Simulation summary

r2SCAN+rVV10 predicts that the reaction O-H* + O-Y(OH)2* → (O)2Y(OH)* + H2O (condensation; following O-H* + YCp3 → O-Y(C5H5)2* + CpH and then O-Y(C5H5)2* + H2O → O-Y(C5H5)(OH)* + CpH and then O-Y(C5H5)(OH)* + H2O → O-Y(OH)2* + CpH; the grafted Y is bonded to one O and two OH of the surface) on hydroxylated α-phase Al₂O₃(0001) at 15.3 bridging OH per nm² (cell area 1.37 nm²) (remark: charges from the smooth valence density) has a Bader charge of the reacting H atom at the transition state of 0.64 e and a Bader charge of the reacting Y atom at the transition state of 2.25 e.

r2SCAN+rVV10 predicts that the reaction O-H* + O-Zn(OH)* → (O)2Zn* + H2O (condensation; following O-H* + ZnMe2 → O-ZnMe* + CH4 and then O-ZnMe* + H2O → O-Zn(OH)* + CH4; the grafted Zn is bonded to one O and one OH of the surface) on hexagonal wurtzite ZnO(0001) surface hydroxylated with 5.6 bridge-bonded OH per nm² (1.08 nm² supercell) (remark: the polar slab has an unscreened field) has a Bader charge of the reacting H atom at the transition state of 0.63 e.

r2SCAN+rVV10 predicts that the reaction O-H* + Hf(NMe2)4 → O-Hf(NMe2)3* + HNMe2 (first ligand exchange) on (1̄11) surface of monoclinic HfO₂, hydroxylated with 2.3 terminal and 2.3 bridging OH plus 2.3 H₂O per nm² (cell area 1.31 nm²) (remark: charges from the smooth valence density) has a Bader charge of the reacting H atom at the transition state of 0.64 e, a Bader charge of the reacting Hf atom at the transition state of 2.45 e and a Bader charge of the reacting N atom at the transition state of -1.30 e.

r2SCAN+rVV10 gives the reaction O-H* + VO(OiPr)3 → O-V(OH)(OiPr)3* (addition across a double bond) on alpha-cristobalite SiO₂ (101) surface, single silanol coverage 4.9 /nm² (1.63 nm² supercell) a Bader charge of the reacting H atom at the transition state of 0.63 e and a Bader charge of the reacting V atom at the transition state of 2.29 e.